Calculated properties

triclinic C6H4ClNO2 [P1], at 6 GPa by r2SCAN+D3(BJ) → longest distance from H to its first shell of neighbours 1.102 Å, change in volume -19.94 %
C4H10Br2CuN10 [P-1], at 2 GPa by r2SCAN+D3(BJ) → longest distance from H to its first shell of neighbours 1.088 Å, change in volume -8.373 %
C5H10N10O2 [P-1], at 1 GPa by HSE06+D3 → longest distance from H to its first shell of neighbours 1.092 Å, change in volume -7.126 %
triclinic C14H14N4O6 [P-1], at 4.5 GPa by r2SCAN+D3(BJ) → longest distance from H to its first shell of neighbours 1.094 Å, change in volume -13.51 %